Calculated properties

compound  space group  theory  remark  result
Au2SrGeS4  I222, No. 23  SevenNet-l3i5 (machine-learned potential)  doubtful: it relaxed to a cell whose proportions differ from the given one's by over 8%  heat of formation -0.7 eV/atom
AlInO3  R3c, No. 161  DFT (PBEsol)  -  volume per atom 10 A^3/atom